DFT results

monolayer In2S3 in the α-In2Se3 structure, uniform polarization reversal at fixed lattice, at the transition state / r2SCAN+rVV10 (remark: not checked against measurements) / shortest indium–sulfur distance for 6-coordinate indium: 2.51 Å / largest In–S interatomic distance for In with 6 neighbours: 2.96 Å / shortest indium–sulfur distance for 4-coordinate indium: 2.41 Å / largest In–S interatomic distance for In with 4 neighbours: 2.53 Å
ML CuInP2S6 (CuInP2S6 prototype), at -1% biaxial strain, uniform polarization reversal at fixed lattice, at the transition state / r2SCAN+rVV10 (remark: not checked against measurements) / shortest indium–sulfur distance for 6-coordinate indium: 2.60 Å / largest In–S interatomic distance for In with 6 neighbours: 2.72 Å / shortest copper–sulfur distance for 6-coordinate copper: 2.35 Å / largest Cu–S interatomic distance for Cu with 6 neighbours: 3.07 Å